formula & space group & case & theory & remark & result & expt. \\
\hline
Ba2PI & R-3m, rhombohedral & - & GGA-PBEsol & doubtful & mean electronic relative permittivity 6.144; mean lattice thermal conductivity at 300 K 1.612 W/(m K); lattice thermal conductivity across the c axis at 300 K 1.831 W/(m K); lattice thermal conductivity along the c axis at 300 K 1.175 W/(m K); mean lattice thermal conductivity at 300 K with a single isotope of each element 1.615 W/(m K); long-wavelength refractive index (mean over directions) 2.479 & - \\
zinc-blende BP & F-43m & -1.5% biaxial strain in the (001) plane & GGA-PBE & - & mean electronic relative permittivity 9.189; long-wavelength refractive index (mean over directions) 3.031; birefringence (extraordinary less ordinary index) 0.056 & unstrained BP (F-43m): refractive index 3; unstrained BP (zinc-blende, F-43m): electronic permittivity 8.2 \\